Compound  Space group  System  Method  Ionization energy [eV]
RuSbAs  P21/c  (010) surface, 6.4 Å film  DFT (PBEsol)  4.82